Calculated properties

## Cu3Au-type TaIr₃, neutral V_Ir defect, 32-atom supercell
DFT (PBEsol) results
density of electronic states g(E) within roughly 0.4 eV on either side of the Fermi level: 0.483 states/eV per atom

## La2CuO4 (space group Fmmm)
DFT (PBE) results
density of electronic states g(E) within roughly 0.4 eV on either side of the Fermi level: 0.173 states/eV per atom

## 1T-TaSe2 (space group P-3m1), P substituting for Se, under -2.25% of biaxial strain in the (0001) plane, 25% P
PBE+D3(BJ) results
density of electronic states g(E) within roughly 0.4 eV on either side of the Fermi level: 0.432 states/eV per atom

## trigonal GaAlNAs (space group No. 156), Sn_Ga defect, substituted fraction x = 1/9
DFT (PBE) results
density of electronic states g(E) within roughly 0.4 eV on either side of the Fermi level: 0.162 states/eV per atom

## monoclinic ZrTa₂C₃ (space group No. 12)
MS2 results
density of electronic states g(E) within roughly 0.4 eV on either side of the Fermi level: 0.280 states/eV per atom

## Si2CGe (space group P3m1), As substituting for Ge, 1 in 9
DFT (r2SCAN) results
density of electronic states g(E) within roughly 0.4 eV on either side of the Fermi level: 0.205 states/eV per atom

## trigonal NbWS₂Te₂ (space group No. 156)
DFT (r2SCAN) results
remark: doubtful
density of electronic states g(E) within roughly 0.4 eV on either side of the Fermi level: 0.433 states/eV per atom

## Fe3PtNi8 (space group Pmmm)
DFT (PBEsol) results
density of electronic states g(E) within roughly 0.4 eV on either side of the Fermi level: 0.890 states/eV per atom
spin polarization near E_F: -54.95 %
highest spin magnetic moment among all atomic sites: 2.873 μ_B

## hexagonal LaGa₂ (space group No. 191), neutral Oᵢ defect, 24-atom supercell
DFT (PBEsol) results
density of electronic states g(E) within roughly 0.4 eV on either side of the Fermi level: 0.476 states/eV per atom

## trigonal Pd₆GeSi₂ (space group No. 157)
TPSS results
density of electronic states g(E) within roughly 0.4 eV on either side of the Fermi level: 0.213 states/eV per atom

## hexagonal CrNb₃S₆ (space group No. 182), neutral Nᵢ defect, 40-atom supercell
DFT (PBEsol) results
density of electronic states g(E) within roughly 0.4 eV on either side of the Fermi level: 0.294 states/eV per atom
spin polarization near E_F: 38.02 %
total spin moment m_s of the cell: 11.05 μ_B
highest spin magnetic moment among all atomic sites: 2.353 μ_B

## cubic AgCdSb (space group No. 216), Sn_Sb defect, substituted fraction x = 1/8
DFT (PBE) results
density of electronic states g(E) within roughly 0.4 eV on either side of the Fermi level: 0.346 states/eV per atom

## rhombohedral ZnSnAs₂ (space group No. 160), neutral Zn_As defect (next to 1 Sn and 3 Zn), 28-atom supercell
optB88-vdW results
density of electronic states g(E) within roughly 0.4 eV on either side of the Fermi level: 0.212 states/eV per atom

## monoclinic WMoGeSi₃ (space group No. 8), As_Ge defect, with 25% arsenic
DFT (PBE) results
density of electronic states g(E) within roughly 0.4 eV on either side of the Fermi level: 0.182 states/eV per atom

## hexagonal MoVS₄ (space group No. 187), Sb_V defect, substituted fraction x = 1/4
PBE+D3(BJ) results
density of electronic states g(E) within roughly 0.4 eV on either side of the Fermi level: 0.330 states/eV per atom
total spin moment m_s of the cell: 0.006 μ_B
highest spin magnetic moment among all atomic sites: 0.002 μ_B

## hexagonal MoTaS₂Se₂ (space group No. 187), Cl_S defect, substituted fraction x = 1/8
PBE+D3(BJ) results
density of electronic states g(E) within roughly 0.4 eV on either side of the Fermi level: 0.295 states/eV per atom

## monoclinic HfZr₇C₅N₃ (space group No. 8)
DFT (PBEsol) results
density of electronic states g(E) within roughly 0.4 eV on either side of the Fermi level: 0.231 states/eV per atom
energy relative to the composition-weighted average of HfZr₇N₈ and HfZr₇C₈ in their C2/m forms: -45.67 meV per atom

## orthorhombic Co₂NiPt₂CuAl₆ (space group No. 25)
DFT (PBE) results
density of electronic states g(E) within roughly 0.4 eV on either side of the Fermi level: 0.364 states/eV per atom
spin polarization near E_F: 10.64 %
highest spin magnetic moment among all atomic sites: 0.606 μ_B

## monoclinic NbWTi₂O₈ (space group No. 8), neutral V_O defect (site 8 of 8), 36-atom supercell
DFT (PBE) results
density of electronic states g(E) within roughly 0.4 eV on either side of the Fermi level: 0.254 states/eV per atom

## Hf3ZrS4Te4 (space group Cm)
rSCAN results
density of electronic states g(E) within roughly 0.4 eV on either side of the Fermi level: 0.163 states/eV per atom

## SrGaAl2Si (space group P-3m1), Au substituting for Ga, 1 in 8
r²SCAN+SOC results
density of electronic states g(E) within roughly 0.4 eV on either side of the Fermi level: 0.305 states/eV per atom

## Sc3P2 (space group P4/m)
DFT (PBEsol) results
density of electronic states g(E) within roughly 0.4 eV on either side of the Fermi level: 0.835 states/eV per atom

## tetragonal Y₂InCu (space group No. 123)
WC results
density of electronic states g(E) within roughly 0.4 eV on either side of the Fermi level: 0.863 states/eV per atom

## orthorhombic CuS (space group No. 63)
MS2 results
density of electronic states g(E) within roughly 0.4 eV on either side of the Fermi level: 0.300 states/eV per atom

## trigonal TaGeSi (space group No. 153), vanadium on the tantalum site, substituted fraction x = 1/9
DFT (PBE) results
density of electronic states g(E) within roughly 0.4 eV on either side of the Fermi level: 0.339 states/eV per atom

## C15 ZrNi₂, Co_Ni defect, substituted fraction x = 1/16
DFT (PBEsol) results
density of electronic states g(E) within roughly 0.4 eV on either side of the Fermi level: 1.013 states/eV per atom

## rhombohedral NbWS₄ (space group No. 160), Fe_Nb defect, substituted fraction x = 1/4
GFN1-xTB (tight binding) results
density of electronic states g(E) within roughly 0.4 eV on either side of the Fermi level: 0.301 states/eV per atom

## tetragonal LiFeP (space group No. 129), Cd_Li defect, with 25% cadmium
PBE+SOC results
density of electronic states g(E) within roughly 0.4 eV on either side of the Fermi level: 0.385 states/eV per atom

## B2 MgSc (space group Pm-3m), Li substituting for Mg, 1 in 16
DFT (r2SCAN) results
density of electronic states g(E) within roughly 0.4 eV on either side of the Fermi level: 1.028 states/eV per atom

## tetragonal Th₃Al₂ (space group No. 127), neutral Thᵢ defect, 30-atom supercell
DFT (r2SCAN) results
density of electronic states g(E) within roughly 0.4 eV on either side of the Fermi level: 0.965 states/eV per atom

## trigonal NbSnS₄ (space group No. 156), vanadium on the niobium site, substituted fraction x = 1/4
DFT (PBE) results
density of electronic states g(E) within roughly 0.4 eV on either side of the Fermi level: 0.301 states/eV per atom
spin polarization near E_F: 23.47 %
total spin moment m_s of the cell: 2.488 μ_B
highest spin magnetic moment among all atomic sites: 1.681 μ_B

## orthorhombic TiNiSi
DFT-LDA results
density of electronic states g(E) within roughly 0.4 eV on either side of the Fermi level: 0.565 states/eV per atom